Computed values

| crystal | symmetry | system | method | result |
|---|---|---|---|---|
| Rh2Pt5 | C2/m | uniaxial strain ε = +1% along [100] | r2SCAN meta-GGA | unit cell dimension a 8.815 Å; cell length b 3.886 Å; lattice constant c 6.165 Å; density ρ 18.77 g cm⁻³; mean nearest-neighbor separation 2.730 Å; shortest Pt nearest-neighbour distance 2.722 Å |
| BeHgCdS3 | Imm2 | - | DFT-LDA | electron band mass 0.12 m_0 |